Simulation summary

Within r²SCAN+rVV10, the reaction O-H* + MoCl5 → O-MoCl4* + HCl at a full inhibitor layer of pyrrole (bound by pyrrole + OH* → C4H4N* + H2O; 2.7 per nm²), less one molecule per cell, on a-Al₂O₃ with an OH site density of 7.2 sites/nm² (surface cell area 1.11 nm²) (remark: an unconfirmed saddle; one patch of a glass that a learned potential made; the slab has a lower form) is found to have a reacting H-Cl distance at the transition state of 1.41 Å, a reacting Mo-O distance at the transition state of 1.94 Å, a reacting O-H distance at the transition state of 1.42 Å and a reacting Mo-Cl distance at the transition state of 2.80 Å.
Within TASK, an O vacancy with added N near the interface of amorphous Al2O3 on amorphous InGaZnO4 (1.5 Å into the amorphous InGaZnO4 from interface 1) (remark: one site in one model; a metastable level in HSE06; the glass itself may hold the carrier; includes a wider rearrangement of the stack; the same calculation in HSE06 missed its lab check) is found to have a transition level above valence band of amorphous InGaZnO4 (0/-1) of 0.56 eV.
Within rev-vdW-DF2, the NH₃* adlayer on HfSi(210) (Si termination, b < c < a) (supercell area of 1.07 nm²) (remark: not checked against measurements) is found to have a mean adsorption energy per adsorbate (negative if bound) (0.9 per nm²) of -1.31 eV, a mean adsorption energy per adsorbate (negative if bound) (1.9 per nm²) of -1.25 eV, a mean adsorption energy per adsorbate (negative if bound) (2.8 per nm²) of -1.18 eV, a mean adsorption energy per adsorbate (negative if bound) (3.7 per nm²) of -1.14 eV, a mean adsorption energy per adsorbate (negative if bound) (4.7 per nm²) of -0.98 eV and a mean adsorption energy per adsorbate (negative if bound) (5.6 per nm²) of -0.88 eV.
Within RPBE//rev-vdW-DF2, the elementary step CF₃C(O)CC(O)O* + * → CF₃C(O)CCO* + O* on Cu(111) (remark: not checked against measurements) is found to have a reaction energy (each species adsorbed separately) of -0.05 eV.
The reaction Cl(g) + H* → HCl(g) (abstraction by a radical) at a surface Ge atom on H-terminated Ge(111) (1.25 nm² supercell) was studied in rev-vdW-DF2//r²SCAN+rVV10 (remark: r2SCAN+rVV10 missed its lab check on barriers), where its activation barrier (from the adsorbed state) equals 0.34 eV, its transition-state energy (relative to the separated reactants) equals -1.54 eV and its reverse barrier (from the adsorbed products) equals 0.53 eV.
gaseous Cu(hfac)(vtms)⁺ (doublet, cation of: (hexafluoroacetylacetonato)(vinyltrimethylsilane)copper) was studied in ωB97X-D3(BJ), where its largest O-Cu-vtms angle equals 163 degrees.
The intrinsic stacking fault on (111) in zinc monosulfide (ZnS) in F4̄3m (3% tensile strain normal to the plane, including the work done against the constant normal stress) was studied in r2SCAN (remark: not checked against measurements), where its fault energy equals 6.2 mJ/m².
A Zn atom (bonded to 4 O at 1.85 to 2.18 Å) in amorphous InGaZnO4 of low density (4.75 g/cm³) (defect-free, quenched sample 3) was studied in HSE06 on r²SCAN geometries (remark: such values missed their lab check; a learned potential made the glass), where its quadrupole coupling C_Q of ⁶⁷Zn equals -37.2 MHz.
A Li interstitial in low quartz (silicon(IV) oxide) was studied in r2SCAN (remark: a lower state may be missing), where its unpaired electrons (charge +1) equals 0.0 and its unpaired electrons (charge 0) equals 1.
the reaction Ir(hfac)* + O* → Ir* + CF3C(O)2CHC(CF3)O* on Ir(111) (hfac: hexafluoroacetylacetonate) was studied in optB88-vdW//rev-vdW-DF2 (remark: this method puts whole depositions too far uphill), where its reaction energy (each species adsorbed separately) equals 0.67 eV.
Within ωB97M-V//ωB97X-D3(BJ), the gas-phase dissociative electron attachment e⁻ + AlH3(OMe2) → AlH2(OMe2)⁻ (as loosely held pieces) + H (remark: not checked against measurements) is found to have a thermochemical threshold energy at 0 K of 3.27 eV.
the gas-phase ion-pair formation e⁻ + GeF3(OH) → GeF2(OH)⁺ + F⁻ + e⁻ was studied in CCSD(T)//ωB97X-D3(BJ) (remark: not checked against measurements), where its thermochemical threshold energy at 0 K equals 11.29 eV.
An O atom (neighbours Zn at 2.02 Å (which has 5 O), In at 2.12 Å (5 O), In at 2.19 Å (6 O), In at 2.23 Å (6 O); 2.54 Å from the defect) at an O vacancy (charge 0; the missing O was bonded to 4 In; nearest metals In at 1.7 Å, In at 2.3 Å, In at 2.6 Å, In at 2.7 Å and Ga at 3.4 Å) in non-crystalline In–Ga–Zn oxide with [In]:[Ga]:[Zn] = 10:1:1 was studied in r²SCAN with half a core hole (remark: such values missed their lab check; a learned potential made the glass; it may ionize in a larger cell), where its shift of the onset of the O K-edge absorption (relative to the same atom without the defect) equals -0.48 eV and its shift of the centroid of the O K-edge absorption (relative to the same atom without the defect) equals -0.41 eV.
the second transition state in the aqueous cleavage of the Zr-O bond of Zr(OH)3-OSi(OH)3 (a cluster model of a silicate of Zr) by H3PO4 (3 further explicit waters, etchant at 1 mol/L, a path on which the metal first binds the new group; at this point: 2 H transfers) was studied in B3LYP-D4/C-PCM, where its Zr-O distance (bond to the leaving group) equals 2.238 Å and its magnitude of the imaginary frequency equals 687 cm-1.
the reaction (CH3)2NNH2* → CH3N(CH2)NH2* + H* on Mo(110) precovered with 1.8 CH2CHCHCH2 per nm² (1.12 nm² cell) was studied in optB88-vdW//rev-vdW-DF2 (remark: the same calculation in rev-vdW-DF2 missed its lab check on clean surfaces' barriers; any barrier to entering the layer is left out), where its energy of the transition state relative to the gas-phase reactant equals -1.02 eV.
HF-mediated Si–O cleavage of SiF₃-OGe(OH)₃ in water (cluster model for the oxide of SiGe) (explicit solvation by 3 further H2O, 1 mol dm⁻³ etchant, by an associative mechanism) was studied in PBE0-D3(BJ)/SMD//B3LYP-D4 (remark: this method missed its lab check; the change with temperature is unreliable), where its log10 of the Eyring rate per bond in s⁻¹ (80 °C, 1 mol/L of etchant) equals 6.5.